First-principles data

a Si dangling bond (backed by two O and one Si) near the interface of SiO2 on Si(110) (1.4 Å into the amorphous SiO2 from interface 1, total charge -1, reaction: Si-H → H in one of that atom's back bonds) was studied in HISS (remark: one path at one site in one model; the bonds that change differ from those named; the same calculation in HSE06 missed its lab check), where its energy of the transition state relative to the neutral passivated site alone and an electron at the conduction edge of Si equals 3.11 eV.